DFT results

W at the (10-12)[1-210] symmetric tilt grain boundary in hcp Ru, substituting for Ru 3.4 Å from the boundary plane, one solute atom per 0.69 nm²; r²SCAN (remark: this method missed its lab check); energy change on moving the solute from a substitutional site in bulk Ru to the segregation site -0.07 eV